compound  space group  method  bulk over shear modulus  longitudinal sound speed [km/s]  transverse sound speed [km/s]  mean sound speed [km/s]  Debye temperature [K]  minimum lattice thermal conductivity [W/(m K)]
BH$_8$LiN$_2$  Cc  r2SCAN+rVV10  2.37  5.24  2.72  3.05  459  1.5